First-principles data

r²SCAN ΔSCF on r²SCAN+rVV10 geometries run on surface-hydroxylated m-HfO2(-111) (2.3 OH_t and 2.3 OH_br per nm²), O atom (in C9H24HfN3O3; bonded to 2 O, and to Hf of the surface) of the adsorbed product of the step O-Hf(NEtMe)3* + O3 → O-Hf(NEtMe)2(NMeCHMe-OOOH)* (earlier: Hf(NEtMe)4 binds at O-H and loses NEtMe as HNEtMe), surface coverage 0.76 nm⁻² (remark: its lab check passed, but had no case like this; the product may have lower forms) finished: initial-state term of ΔEB(O 1s) relative to the substrate line = 5.00 eV
r²SCAN ΔSCF on r²SCAN+rVV10 geometries run on bare α-Al2O3(0001), O atom (bonded to O and Al of the surface) of adsorbed atomic O, coverage 0.73 per nm² (remark: not checked against measurements) finished: O 1s initial-state shift vs. O bound to 2 H in H2O(g) = 0.43 eV
r²SCAN ΔSCF run on IGZO (No. 10), Ag_Ga center, Ga and Zn ordered in rows, charge 0, atom: O with 1 Ga at 1.95 Å, 1 Ag at 2.02 Å and 2 Zn at 2.06 Å, 2.0 Å from the defect (remark: such values missed their lab check) finished: initial-state component of the oxygen 1s XPS chemical shift, referenced to the same crystallographic site in the defect-free host = 1.10 eV
r²SCAN ΔSCF on r²SCAN+rVV10 geometries run on α-cristobalite SiO2(101) slab with single (Q3) silanols at a coverage of 4.9 nm⁻², O atom (bonded to O and Si of the surface) of reacted atomic O (turned into HO2 (with OH from the slab, on Si)), surface coverage 0.61 nm⁻² (remark: not checked against measurements; other products may be lower) finished: O 1s initial-state shift vs. O bound to 2 H in H2O(g) = 1.81 eV
r²SCAN ΔSCF on r²SCAN+rVV10 geometries run on hydrogen-passivated Si(100)-2×1 surface with a single H on every dimer atom, O atom (in COS; bonded to C) of reacted COS (inserted into a surface Si-Si bond), surface coverage 0.85 nm⁻² (remark: not checked against measurements; other products may be lower) finished: initial-state component of the O 1s binding energy shift with respect to O bound to C in gaseous COS = -1.89 eV